Simulation summary

Formula, Symmetry, Case, Method, Remark, ω_max(Γ) [cm⁻¹], lab value
Ge₂Si, C2/m, ε_biax = -0.5% in the (001) plane, PET-MAD-S 1.6 (machine-learned potential), without LO-TO splitting, 462, -
Sc₂InGa₂N₅, R3m, -, PET-OMat-S (machine-learned potential), without LO-TO splitting, 643, -
ScInAl₂N₄, I-4, +1.2% strain applied along the [001] axis, PBEsol, without LO-TO splitting, 669, -
rock-salt ZrC, Fm-3m, -, PW91, without LO-TO splitting, 414, "zone-centre TO phonon 13 THz, or 434 cm⁻¹ (zone-centre optical mode, TO and LO not distinguished)"
NaSbS₂, R-3m, -, PBEsol, without LO-TO splitting, 254, -
CaPd₂Si₂, I4/mmm, -, SevenNet-l3i5 (machine-learned potential), without LO-TO splitting, 378, -
Cd2SeTe, R3m, "+3% biaxial strain in the (0001) plane, other dimensions held", PBEsol, without LO-TO splitting, 163, -
CrNbN2, P3m1, -, MACE-MPA-0 (machine-learned potential), without LO-TO splitting, 535, -
ordered ZnSe₀.₅Te₀.₅, P3m1, -, PET-OMAD-S (machine-learned potential), without LO-TO splitting, 210, -
BaSrSb₄O₁₂, P2/m, -, MACE-MPA-0 (machine-learned potential), without LO-TO splitting, 664, -
Mg2ZrTiO6, P4/mmm, -, SevenNet-0 (machine-learned potential), without LO-TO splitting, 849, -
CSi₃, P3m1, -, PBE, without LO-TO splitting, 697, -
Cd₂ZnTe₃, I-4m2, -1% strain applied along the [001] axis, PBEsol, without LO-TO splitting, 173, -
Sc₂Te₃, -, "2D sheet, -2% uniaxial strain along the shortest lattice vector", PBE, without LO-TO splitting, 247, -
PbSe, -, 2D sheet, RPBE, without LO-TO splitting, 165, -
TaNb₂W₄Al, P4/mmm, -, PBE, without LO-TO splitting, 283, -